Computed values

Q: What does r2SCAN give for K₂CrMnH₇ in Pca2₁, no. 29?
A: The volume is 14 A^3/atom.